Computed values

an O vacancy near the interface of monoclinic ZrO2 with its (001) face on amorphous SiO2 (interface 2, 1.8 Å deep in monoclinic ZrO2, 3 bonds to Zr) was studied in HSE06 (remark: one site in one model; this method missed its lab check), where its isotropic Zr-91 hyperfine coupling of the atom with the most spin (charge state +1) equals -78.2 MHz.